r²SCAN+rVV10 on rescaled r²SCAN geometries predicts that H trapped at a vacancy of Ta in TiTaN2 (I41/amd) (H next to 1 N, one Ti atom moved from its own site to a site of Ta, including the vacancy's formation, H taken from H2 gas, removed Ta referred to the pure element) (remark: not checked against measurements; the real crystal is probably full of vacancies, unlike this ideal one) has a solution energy (without zero-point energy) of 0.38 eV and a solution energy (with zero-point energy from r2SCAN) of 0.55 eV.
r²SCAN+rVV10 gives one N2 molecule in MgAl<sub>2</sub>O<sub>4</sub> (amorphous) (lowest-energy interstitial site of one cell, centre 2.28 Å from the nearest pristine host atom, shortest contact with the host N···Mg 2.10 Å) (remark: not checked against measurements; a learned potential made the glass; bonds of the glass change) a solution energy (from the free gas, negative if bound) of 0.65 eV and a zero-point correction to the solution energy of 0.07 eV.
optB86b-vdW on r²SCAN geometries gives a substitutional bismuth impurity at the silicon site in pentatitanium trisilicide (#193) (remark: not checked against measurements) a solution energy (against bulk Bi and bulk Si) of 2.20 eV.
PBEsol on r²SCAN geometries gives a substitutional ruthenium impurity at the aluminum site in niobium trialuminide (#139) (most stable of the symmetry-inequivalent sites, chemical-potential limits from the pure elements or the onset of spontaneous vacancies, other compounds neglected) (remark: not checked against measurements) a solution energy (Nb-rich, Ru from bulk Ru) of 0.65 eV and a solution energy (Al-rich, Ru from bulk Ru) of 1.22 eV.
PBEsol on r²SCAN geometries predicts that a substitutional nickel impurity at the tantalum site in tantalum diboride (#191) (remark: not checked against measurements) has a solution energy (against bulk Ni and bulk Ta) of 1.36 eV.
PBEsol on rescaled r²SCAN geometries gives the bound Br–vacancy pair, with the vacancy on the Ta site, in tantalum carbide (#225) (Br in a Ta vacancy surrounded by 5 Ta and 9 C, C host atoms displaced from ideal sites, vacancy creation included, Br supplied from Br<sub>2</sub> gas, removed Ta to pure Ta) (remark: not checked against measurements) a solution energy (without zero-point energy) of 8.63 eV and a solution energy (with zero-point energy from r2SCAN) of 8.67 eV.
r²SCAN+rVV10 on rescaled r²SCAN geometries predicts that the bound C–vacancy pair, with the vacancy on the Si site, in nickel disilicide (#225) (C–Si coordination number 4, V_Si rearranged to V_Ni + Ni_Si, vacancy E<sub>f</sub> included, references: CH<sub>4</sub> (giving off H<sub>2</sub>) for C, the pure element for Si) (remark: not checked against measurements) has a solution energy (without zero-point energy) of 4.26 eV and a solution energy (with zero-point energy from r2SCAN) of 3.71 eV.
optB86b-vdW on r²SCAN geometries gives a rhenium interstitial in dimolybdenum carbide (#60) (remark: not checked against measurements; it pushes an atom of Mo off its site) a solution energy (against bulk Re) of 5.95 eV.
r²SCAN+rVV10 on r²SCAN geometries predicts that interstitial Au in amorphous La<sub>2</sub>O<sub>3</sub> (in the 0 charge state, mean over the most stable site of each cell) (remark: not checked against measurements; a learned potential made the glass; charge or spin leaves the guest in some cells; the glass settled further in some cells) has a solution energy (against bulk Au) of 2.05 eV and a solution energy (against a free Au atom) of -1.77 eV.
r²SCAN+rVV10 on r²SCAN geometries gives interstitial W in amorphous Si<sub>4</sub>O<sub>5</sub>N<sub>2</sub> (in the 0 charge state, mean over the most stable site of each cell) (remark: not checked against measurements; a learned potential made the glass) a solution energy (against bulk W) of 4.10 eV and a solution energy (against a free W atom) of -4.26 eV.
PBEsol on r²SCAN geometries predicts that a substitutional hafnium impurity at the titanium site in intermetallic RuTi (#221) (remark: not checked against measurements) has a solution energy (against bulk Hf and bulk Ti) of 0.28 eV.
DD-PBE0 on r²SCAN geometries gives interstitial Ni in amorphous ZrO<sub>2</sub> (charge state q = +2, electron chemical potential at midgap, average over the cells' most stable sites) (remark: not checked against measurements; a learned potential made the glass) a solution energy (against a free Ni atom) of -4.52 eV.
DFT (r2SCAN) gives interstitial Pd in amorphous Cu<sub>50</sub>Ta<sub>50</sub> (inserted into the largest voids, then relaxed, average over sites) (remark: not checked against measurements; a learned potential made the glass) a solution energy (against bulk Pd) of -0.16 eV and a solution energy at the easiest hop's saddle (against bulk Pd) of 1.21 eV.
DD-PBE0 on r²SCAN geometries gives interstitial Sb in amorphous La<sub>2</sub>O<sub>3</sub> (charge state q = +1, electron chemical potential at midgap, average over the cells' most stable sites) (remark: not checked against measurements; a learned potential made the glass; the glass settled further in some cells; this method may prefer other sites) a solution energy (against a free Sb atom) of -2.39 eV.
DFT (r2SCAN) gives interstitial Ga in amorphous TiO<sub>2</sub> (charge state q = +3, electron chemical potential at midgap, average over the cells' most stable sites) (remark: not checked against measurements; a learned potential made the glass) a solution energy (against bulk Ga) of -3.74 eV and a solution energy (against a free Ga atom) of -6.58 eV.
DFT (r2SCAN) gives a magnesium interstitial in diniobium nitride (#162) (remark: not checked against measurements) a solution energy (against bulk Mg) of 6.59 eV.